Computed values

- Pt₂Al₃ in P-3m1, trigonal, free-standing wire, 0.62 nm across and running along [0001],, 10 atoms per unit cell, composition Al₆Pt₄, T = 300 K, transport along the wire axis: PBEsol on rescaled r2SCAN geometries (remark: not checked against measurements; gapped, so only thermal carriers conduct and the value is very unsure) ballistic conductance 0.117 G₀, ballistic conductance per cross-sectional area 0.0295 ×10¹⁵ S/m², ratio to the bulk's ballistic conductance per area 0.0895, ratio to the bulk's conductivity (at the same constant relaxation time) 0.0434
- the reaction CH3CH2I* → CH3CHI* + H* on Mo(110) precovered with 1.7 PhEt per nm², 1.75 nm² cell, PhEt: ethylbenzene: r2SCAN+rVV10//rev-vdW-DF2 (remark: the same calculation in rev-vdW-DF2 missed its lab check on clean surfaces' barriers; an adsorbed state may be short-lived; the barrier may be far too high, as the path may not begin at the reactant's lowest pose; the layer rearranges into a higher form than its reference, and a lower one may exist; the search may have missed a lower arrangement of the layer; the path may rise further; only an estimate, as no saddle converged; further bonds break past the saddle; the top lies below the separated reactants or products) reverse activation barrier from the separately adsorbed products -1.27 eV